[BLYP] rock-salt GaAs (Fm-3m, cubic): theoretical band gap = 0.0 eV [experiment: GaAs (cubic, F-43m): band gap = 1.42 eV (direct)]
[DD-r2SCANH] Mg3N2 (Ia-3): theoretical maximum gap around the Fermi energy = 3.539 eV, theoretical gap between the highest occupied and lowest unoccupied levels = 3.539 eV [experiment: band gap = 2.8 eV (anti-bixbyite)]
[rVV10] yttrium bromide YBr3 (R-3, rhombohedral), 2D sheet, 4 monolayers: EA = 3.7 eV
[r2SCAN+rVV10] (110)-oriented L10 RhV surface, t_film = 21.0 Å: electronic density of states near the Fermi level (within about 0.2 eV) = 1.039 states/eV per atom